Calculated properties

rhombohedral LaAlO3 (R-3c)
functional: GGA-PBEsol
ε(0): 27
measured: static permittivity 24 (rhombohedral perovskite, approximate value)

NaLi3Ta2Nb2O12 (Cm), +3% biaxial strain in the (001) plane, other dimensions held
functional: GGA-PBE
average distance from each atom to its closest neighbor: 1.937 Å
shortest O–neighbor distance in the first coordination shell: 1.788 Å
maximum first-shell O–neighbour separation r_max: 2.485 Å